DFT results

formula & symmetry & case & theory & result \\
\hline
W2Ta2BaK3O12 & Pn-3m, #224 & - & r²SCAN & formation energy from the elements -2.7 eV atom⁻¹ \\
Bi15NdSbOSe10 & Pm, #6 & - & r²SCAN+rVV10 & volume per atom 30 Å³/atom \\
SbO(AsO4) & P21/c & - & r²SCAN+rVV10, averaged at 300 K & mean hole effective mass mh* 6.58 mₑ \\
Sn8Pt7CuTe8(101) & P1, #1 & - & RPBE & adsorption energy of atomic oxygen at the GGA-RPBE level 0.66 eV; DFT-RPBE CO adsorption energy -0.68 eV; O adsorption energy minus CO adsorption energy (RPBE) 1.34 eV \\
Bi2La4O9 & P1, #1 & - & r²SCAN & formation energy from the elements -2.8 eV atom⁻¹ \\
LuCuO2 & R-3m & neutral O vacancy, O-rich & r²SCAN & defect formation enthalpy ΔHf 5.6 eV \\
Ga15CuAs15I & Cm, #8 & - & r²SCAN, harmonic & lowest zone-center optical phonon frequency from r2SCAN (imaginary modes shown as negative) 58 cm⁻¹; r2SCAN maximum zone-center phonon frequency without the nonanalytic correction 282 cm⁻¹; DFT (r2SCAN) frequency of the lowest-lying period-doubling lattice mode (imaginary taken as negative) 38 cm⁻¹; most negative vibrational frequency with the r2SCAN meta-GGA (0 if all frequencies are real) 0 cm⁻¹; highest phonon frequency calculated with r2SCAN 293 cm⁻¹; mean vibrational frequency from the r²SCAN functional 174 cm⁻¹ \\
Tl2WO4 (thallium tungstate) & C2, #5 & - & r²SCAN+rVV10 & G 12 GPa; Young's modulus of elasticity 31 GPa \\
TiSi2O6 & C2, #5 & - & HSE06 & net magnetic moment μ 0.0 μB per atom \\
CuCrO4 (copper(II) chromate) & P21/m, #11 & - & r²SCAN+U+rVV10 & ρ_calc 4.24 g/cm3; decomposition energy (negative if stable) -24 meV atom⁻¹ \\
Mo2FeAgO8 & C2/c, #15 & - & r²SCAN+U & net magnetic moment μ 0.0 μB per atom \\
ScAlB2O6 & R-3, #148 & - & HSE06 & volume per atom 9 Å³/atom \\